DFT results

Crystal, Space group, Theory, Remark, Result
V2MoGe6, C222, r²SCAN, doubtful: it includes the strain energy of another functional's geometry, formation energy -0.12 eV/atom
CdHgZn3Se5, Imm2, PBEsol, -, hole mass (harmonic mean over directions) 0.116 m_e; shear modulus (Hill average) 21.59 GPa; Young's modulus (Hill average) 57.86 GPa; Poisson's ratio (Hill average) 0.340; longitudinal speed of sound in a polycrystal 3.826 km/s